{"formula": "RbAg3Br4", "sg": "I-42m", "xc": "r2SCAN+rVV10 shifted to the HSE06 gap", "calculated onset above band gap [eV]": 0.90, "onset of direct absorption at 10 per μm [eV]": 4.14, "direct absorption at 589 nm [per μm]": 0.00, "efficiency of an ideal solar cell 0.5 μm thick by direct absorption [%]": 4.4}
{"formula": "Fe4Pd5", "sg": "P63/mcm", "xc": "DFT (r2SCAN)", "magnetisation [T]": 1.32, "spin polarisation at Fermi level [%]": -62}
{"formula": "verneite (Na2Ca3Al2F14)", "observed": "density 2.974 g/cm³ (verneite, from unit cell and empirical formula of natural sample, X-ray density)", "xc": "DFT (r2SCAN)", "energy above hull [meV/atom]": 0.0, "cohesive energy [eV/atom]": 5.22, "density [g/cm³]": 3.04}
{"formula": "La2Mg4IrAg", "sg": "Amm2", "xc": "DFT (r2SCAN)", "electrons per atom (filled shells, La 5d)": 2.7, "band centre from the Fermi level (filled shells, La 5d) [eV]": -1.80, "electrons per atom (filled shells, La 4f)": 0.2, "band centre from the Fermi level (filled shells, La 4f) [eV]": -1.32, "electrons per atom (filled shells, Ir 5d)": 8.5, "band centre from the Fermi level (filled shells, Ir 5d) [eV]": -2.28}
{"formula": "NbW2MoB4", "sg": "Amm2", "xc": "DFT (r2SCAN)", "absorption of a small sphere in water (400 to 700 nm) [μm²/μm³]": 15, "absorption of a small sphere in water (700 to 1350 nm) [μm²/μm³]": 4.1}
{"formula": "SrCaPdO3", "sg": "C2/m", "xc": "DFT (r2SCAN)", "electron density of states mass [m_e]": 1.5, "effective density of conduction states at 300 K [per cm³]": 4.7e+19, "distance to the next conduction band [eV]": 0.11, "hole mass [m_e]": 1.8, "hole density of states mass [m_e]": 5.7, "effective density of valence states at 300 K [per cm³]": 3.5e+20}
{"formula": "Ca3AuAl3Sn2", "sg": "P-62m", "xc": "DFT (r2SCAN)", "wavelength (dip in reflectance) [nm]": 670, "reflectance (dip in reflectance) [%]": 56}
{"formula": "CsTl3Cl6", "sg": "P21/c", "xc": "r2SCAN+rVV10", "energy above hull [meV/atom]": 44, "cohesive energy [eV/atom]": 2.92, "density [g/cm³]": 4.98, "formation energy with spin-orbit coupling [eV/atom]": -1.305}
{"formula": "Y2CuZn5", "sg": "Cmcm", "xc": "DFT (r2SCAN)", "interband ε2 (3 eV)": 8.3, "interband ε2 (5 eV)": 7.1}
{"formula": "YZr3Ru4", "sg": "R-3m", "xc": "DFT (r2SCAN)", "elastic constant (C11) [GPa]": 270, "elastic constant (C12) [GPa]": 113, "elastic constant (C13) [GPa]": 129, "elastic constant (C33) [GPa]": 245, "elastic constant (C44) [GPa]": 98.0, "elastic constant (C14) [GPa]": 25.9}
{"formula": "CaVSi4O10", "sg": "P4/ncc", "xc": "r2SCAN+U", "electron density of states mass [m_e]": 22, "effective density of conduction states at 300 K [per cm³]": 2.6e+21, "distance to the next conduction band of its spin [eV]": 0.00, "hole density of states mass [m_e]": 22, "effective density of valence states at 300 K [per cm³]": 2.6e+21, "distance to the next valence band of its spin [eV]": 0.00}
{"formula": "LaAuIn", "sg": "P-62m", "xc": "DFT (r2SCAN)", "electrons per atom (filled shells, La 5d)": 2.2, "band centre from the Fermi level (filled shells, La 5d) [eV]": -2.43, "electrons per atom (filled shells, La 4f)": 0.2, "band centre from the Fermi level (filled shells, La 4f) [eV]": -1.88, "electrons per atom (filled shells, Au 5d)": 9.5, "band centre from the Fermi level (filled shells, Au 5d) [eV]": -5.08}